PbIn2S4 (C2/m) | DFT (r2SCAN) | magnetization M 0.00 μB/atom
cubic InN | r2SCANh | magnetization M 0.00 μB/atom
Ca₃ZnNi₄(SO₄)₈ (C2/m) | r2SCAN+U | magnetization M 0.00 μB/atom
Mg₂Pt₃Si (R3̄m) | DFT (r2SCAN) | magnetization M 0.00 μB/atom
TiCoBi (F4̄3m) | r2SCAN+rVV10 | magnetization M 0.00 μB/atom
ZrGa (I4₁/amd) | DFT (r2SCAN) | magnetization M 0.00 μB/atom
Ga₄SnSb₂Se (I4̄) | DFT (r2SCAN) | magnetization M 0.00 μB/atom
Y₃BiCu₄W₈O₃₂ (C2) | hybrid DFT (HSE06) | magnetization M 0.00 μB/atom
NaLaPb₂ (P4/mmm) | DFT (r2SCAN) | magnetization M 0.00 μB/atom
Y₅P₄S (I4/mmm) | r2SCAN+rVV10 | magnetization M 0.00 μB/atom
Ca4Zr3V8TcO32 (Fmm2) | HSEsol (remark: the magnetic order is undecided) | magnetization M 0.06 μB/atom
TaGa₂ (P6₂22) | DFT (r2SCAN) | magnetization M 0.00 μB/atom